Ba3Sc2Bi4 (space group #12), +1.5% (100) biaxial strain by GW (G0W0 from PBE) → theoretical minimum vertical band gap 1.103 eV
MoCu3Al6 (space group P3m1) by mBEEF (remark: doubtful: it includes the strain energy of another functional's geometry) → formation energy -0.18 eV/atom
ordered YGa2Sc0.5Al0.5N4 (space group #38), -3% strain applied along the [001] axis by DFT (PBEsol) → theoretical minimum vertical band gap 1.711 eV
ordered ZnSn0.5Si0.5Bi2 (space group #82) by revTPSS → average DOS within approximately ±0.2 eV of the Fermi level 0.078 states/eV per atom